First-principles data

compound  symmetry  method  result
Al4Be2Ga2O11  C2/c  r2SCAN  density 4.49 g/cm³; energy above competing phases 80 meV/atom; cohesive energy 5.95 eV/atom
CoNiTe2  P-3m1  r2SCAN  density 8.31 g/cm³; energy above competing phases 114 meV/atom; cohesive energy 3.54 eV/atom; states at Fermi level 0.73 per eV per atom
GeN6Ti2Zn3  Cm  r2SCAN  density 5.25 g/cm³; energy above competing phases 41 meV/atom; cohesive energy 4.65 eV/atom
CuNaPRb  Pmmn  r2SCAN  density 3.41 g/cm³; energy above competing phases 79 meV/atom; cohesive energy 2.63 eV/atom